{"compound": "AlPS2Se2", "space_group": "#81", "method": "PBE+rVV10L", "hole effective mass (harmonic mean over directions) [m₀]": 0.941}